Calculated properties

r2SCAN gives the point defect Br(Se) (site 2 of 2) in ordered ZnS₀.₂₅Se₀.₇₅ in I4̄2m (1 in every 12 substituted) an a of 5.647 Å, a cell length c of 11.24 Å, an average bond length at the dopant site (4 nearest neighbors) of 2.677 Å and an atomic volume change ΔΩ/Ω0 of 2.301 %.
r2SCAN+rVV10 predicts that the point defect Al(Sn) in PbSnTe₂ in Amm2 (1 in every 6 substituted) has a substitution energy of 0.44 eV.
HSE12 gives Ru substituting for Co (site 2 of 2) in Hf3Zr3Co4Si6 in Amm2 (1 in 12) a DOS near EF (about ±0.4 eV) of 0.422 states/eV per atom.
PBEsol predicts that the neutral point defect V(C) in Y₆C₂N in C2/m (36 atoms per supercell, pure elements as reference) has a formation energy E_f of 1.50 eV.
r2SCAN predicts that a (112̄0)-oriented surface of MgLa₂HfO₆ in R3̄ (slab thickness = 11.4 Å) (remark: doubtful: the reference from which the result counts may be unsound) has a surface energy per unit area of 1.21 J/m².
SCAN+rVV10 gives the (101) surface of CsSrBi in P4/nmm (9.6 Å film) a conduction band minimum below the vacuum level of 1.79 eV.
r2SCAN gives the neutral point defect V(Si) in LaRh₂ZnSi in P4/nmm (30 atoms per supercell, pure elements as reference) a formation energy E_f of 3.59 eV.
r2SCAN gives a (001)-oriented film of NiBiSe (~9 Å thick) a work function φ of 4.29 eV.
PBEsol predicts that NiPtBi₂O₈ in P2/m has a DOS near EF (about ±0.4 eV) of 0.372 states/eV per atom, a spin polarization around the Fermi energy of -9.85 % and a maximum site-projected spin moment of 0.791 μB.
OFR2 gives ZrPS in P4/nmm a DOS near EF (about ±0.2 eV) of 0.318 states/eV per atom.
PBEsol predicts that La2AsSe in C2/c has a computed bandgap of 0.00 eV.
HSEsol predicts that a neutral Sn vacancy (site 2 of 2) in MgSn2HgTe4 in P2/m (32-atom cell) has a DOS near EF (about ±0.4 eV) of 0.207 states/eV per atom.